Calculated properties

CaAg2S2 [No. 164]; GW (G0W0 from r2SCAN); calculated lowest direct band-gap energy E_dir: 1.743 eV
orthorhombic LaYO3 [Pnma]; vdW-DF-cx; calculated lowest direct band-gap energy E_dir: 4.478 eV